Calculated properties

## gas-phase ligand-exchange reaction MoCl4 + SiH2I2 → MoCl3I + SiH2ClI
CCSD(T)//ωB97X-D3(BJ) results
remark: not checked against measurements
ΔHr(T = 298 K): -26.8 kJ/mol